Computed values

Task: estimate the DFT (PBEsol) result for the (331) surface plane of Pd-Ni-In compound Pd2NiIn (Fm-3m) (no spin).
Answer: E_vac − EF 4.61 eV

Q: What does DFT (PBEsol) give for the Sc-Ti-Co-Pd compound ScTi4Co3Pd12 (R3m)?
A: The ΔEf is -0.59 eV per atom.

Task: estimate the r2SCAN meta-GGA result for the (001) surface plane of CuAl2O4 (copper aluminate) (I41/amd) (remark: may be polar).
Answer: surface energy 1.46 J/m^2

Task: estimate the r2SCAN meta-GGA result for lanthanum tantalum technetium oxide (LaTaTcO6) (P1).
Answer: maximum atomic magnetic moment μ_max 1.55 μ_B, saturation magnetisation μ_0M_s 0.00 T and energy of the lowest non-ferromagnetic order relative to the ferromagnetic state -97 meV per magnetic atom

Task: estimate the r2SCAN meta-GGA result for thorium cadmium aluminum arsenide (Th5CdAlAs3) (Amm2).
Answer: density ρ 9.09 g/cc, E_hull (compound itself excluded from the hull) 76 meV per atom, cohesive energy 5.29 eV per atom and D(EF) 0.78 per eV per atom

Task: estimate the HSE06 hybrid DFT result for iron tungsten oxide (Fe2W2O9) (R-3c).
Answer: calculated smallest direct gap 2.98 eV

Q: What does r2SCAN meta-GGA give for the Fe-Pd-Al compound FePd3Al4 (R3)?
A: The maximum atomic magnetic moment μ_max is 2.19 μ_B, the saturation magnetisation μ_0M_s is 0.00 T, the spin polarization ratio at the Fermi energy (absolute value) is 0.00 % and the energy of the lowest non-ferromagnetic order relative to the ferromagnetic state is -10 meV per magnetic atom.

Q: What does r2SCAN meta-GGA give for Bi2O2Se (I4/mmm)?
A: The density ρ is 9.43 g/cc, the E_hull (compound itself excluded from the hull) is -49 meV per atom and the cohesive energy is 3.60 eV per atom.

Q: What does r2SCAN meta-GGA give for BaTi2Se5 (P21/m)?
A: The density ρ is 5.10 g/cc, the E_hull (compound itself excluded from the hull) is 75 meV per atom, the cohesive energy is 4.52 eV per atom and the D(EF) is 0.23 per eV per atom.

Task: estimate the r2SCAN meta-GGA result for niobium germanide (NbGe) (P213).
Answer: shear elastic modulus 84 GPa and Young's modulus 216 GPa

Q: What does r2SCAN meta-GGA give for the (101) surface of HoPdAs (Pnma)?
A: The E_vac − EF is 3.12 eV.

Task: estimate the r2SCAN meta-GGA result for TiReO4 (C2/m).
Answer: V/N 10.6 Å³ per atom